Simulation summary

optB88-vdW//r²SCAN+rVV10 predicts that the reaction Ru(cymene)(chd·H)* + H2 → RuH(cymene)* + chd·H2 on methylated amorphous SiO2 (a model of SiOCH), with 2.8 Si-CH3 and 1.4 OH per nm², carrying the product of O-H* + Ru(cymene)(chd) → O-Ru(cymene)(chd·H)* (1.45 nm² cell) (remark: not checked against measurements; a higher saddle may lie on the way; a lower path may exist; one patch of a glass that a learned potential made; the slab may have a lower form) has an energy barrier with respect to the adsorbed state of 0.74 eV and a transition-state level, with the zero of energy at the separated reactants of 0.63 eV.

r²SCAN gives an O atom (bonded to 1 Ga and 2 Zn; 2.93 Å from the defect) at interstitial H (charge -1; as a hydroxyl; nearest metals Zn at 2.5 Å, Zn at 2.5 Å, Zn at 3.2 Å, Ga at 3.6 Å and In at 3.6 Å) in a-InGaZnO₄ at a low density of 4.75 g/cm³ (remark: not checked against measurements; a learned potential made the glass; metals trap two of the electrons, and in HSE06 such forms are almost never as stable as charge +1; without the cell's charged background, about 0.2 eV higher per unit of positive charge; with the core hole its sign may differ) an O 1s binding energy shift in the initial-state approximation, relative to the O mean in the pristine film of -0.36 eV and an initial-state O 1s core-level binding energy shift relative to the same atom in the defect-free structure of -0.37 eV.